When thermal ALD of Rh on Rh(111) using Rh(acac)(CO)₂ and O₂ (doses: 10 Pa for 2 s then 100 Pa for 10 s, with 5 s purges, acac: acetylacetonate) is calculated with a mean-field microkinetic model on optB88-vdW//rev-vdW-DF2 (worse than guessing on published processes) (remark: this model missed its lab check; depends on steps whose barriers are unknown; the model has no sink for the precursor's carbon, so any that stays limits growth), the ALD window start temperature (temperature scan 50 to 400 °C) is 125 °C.
When Ru-on-Ru(0001) thermal ALD (CpRu(CO)2Et → O₃ → H₂) (doses: 10 Pa for 2 s then 100 Pa for 10 s then 100 Pa for 10 s, with 5 s purges) is calculated with a mean-field microkinetic model on optB88-vdW//rev-vdW-DF2 (worse than guessing on published processes) (remark: this model missed its lab check; the model has no sink for the precursor's carbon, so any that stays limits growth), the ALD window start temperature (temperature scan 50 to 400 °C) is 250 °C.
We ran a mean-field microkinetic model on rev-vdW-DF2 (worse than guessing on published processes) on Ir grown on Ir(111) by thermal ALD with alternating CpIr(CO)2 and O₂ pulses (doses: 10 Pa for 2 s then 100 Pa for 10 s, with 5 s purges) (remark: this model missed its lab check; the precursor already loosens a ligand as it lands; the model has no sink for the precursor's carbon, so any that stays limits growth; rests on which adsorbates are assumed to crowd each other; the precursor may go on decomposing, so the real window may end far lower; the film may be impure) and found that its ALD window start temperature (temperature scan 50 to 400 °C) is 275 °C.
When thermal ALD of RhSi on Si-terminated MnP-type RhSi(011) (b < a < c) using RhF₆ followed by SiH₃Cl (doses: 10 Pa for 2 s then 100 Pa for 10 s, with 5 s purges) is calculated with a mean-field microkinetic model on optB88-vdW//rev-vdW-DF2 (worse than guessing on published processes) (remark: this model missed its lab check; some by-products' volatility is assumed; saturation is unsure, as dense layers rebuild the surface; a dose's limit may be the assumed depth at some temperatures; near this end, the outcome rests on a by-product's vapour pressure, which is very unsure), the ALD window start temperature (temperature scan 50 to 400 °C) is 175 °C.
We ran a mean-field microkinetic model on RPBE//rev-vdW-DF2 (worse than guessing on published processes) on MoBr₄/SiHCl₃/H₂ thermal ALD of Mo₃Si (dosed in that order) on Si-terminated Mo₃Si(110) (doses: 10 Pa for 2 s then 100 Pa for 10 s then 100 Pa for 10 s, with 5 s purges) (remark: this model missed its lab check; growth from the precursor alone may be false; a dose's limit may be the assumed depth at some temperatures) and found that its ALD window start temperature (temperature scan 50 to 400 °C) is 225 °C and its high-temperature end of the ALD window for a scan from 50 to 400 °C is 350 °C.
We ran a mean-field microkinetic model on r²SCAN+rVV10//rev-vdW-DF2 (worse than guessing on published processes) on the PtF₆–purge–SiH₄–purge–H₂–purge sequence for thermal ALD of PtSi on the Si-terminated PtSi(011) substrate (lattice constants b < a < c) (doses: 10 Pa for 2 s then 100 Pa for 10 s then 100 Pa for 10 s, with 5 s purges) (remark: this model missed its lab check; some by-products' volatility is assumed; saturation is unsure, as dense layers rebuild the surface; a dose's limit may be the assumed depth at some temperatures; near this end, the outcome rests on a by-product's vapour pressure, which is very unsure) and found that its ALD window start temperature (temperature scan 50 to 400 °C) is 200 °C.
When thermal ALD of CoSi on Co/Si-terminated CoSi(100) from Co(acac)3, then Si2Cl6, then H2 (doses: 10 Pa for 2 s then 100 Pa for 10 s then 100 Pa for 10 s, with 5 s purges, acac: acetylacetonate) is calculated with a mean-field microkinetic model on r²SCAN+rVV10//rev-vdW-DF2 (worse than guessing on published processes) (remark: this model missed its lab check; the model has no sink for the precursor's carbon, so any that stays limits growth; some by-products' volatility is assumed; the slab's lower magnetic state isn't used), the ALD window start temperature (temperature scan 50 to 400 °C) is 400 °C.
We ran a mean-field microkinetic model on r²SCAN+rVV10//rev-vdW-DF2 (worse than guessing on published processes) on thermal atomic layer deposition of NiSi from NiCl₂ followed by Si₃H₈ on the mixed Ni/Si-terminated NiSi(111) surface (doses: 10 Pa for 2 s then 100 Pa for 10 s, with 5 s purges) (remark: this model missed its lab check; growth from the precursor alone may be false; some by-products' volatility is assumed; a dose's limit may be the assumed depth at some temperatures) and found that its ALD window start temperature (temperature scan 50 to 400 °C) is 200 °C and its high-temperature end of the ALD window for a scan from 50 to 400 °C is 200 °C.
We ran a mean-field microkinetic model on optB88-vdW//rev-vdW-DF2 (worse than guessing on published processes) on thermal ALD of Ni2Si on Ni-terminated δ-Ni2Si(100) (axes b < a < c) from NiCp(NO), then SiCl4, then H2 (doses: 10 Pa for 2 s then 100 Pa for 10 s then 100 Pa for 10 s, with 5 s purges) (remark: this model missed its lab check; the precursor already loosens a ligand as it lands; the model has no sink for the precursor's carbon, so any that stays limits growth; a dose's limit may be the assumed depth at some temperatures) and found that its ALD window start temperature (temperature scan 50 to 400 °C) is 200 °C.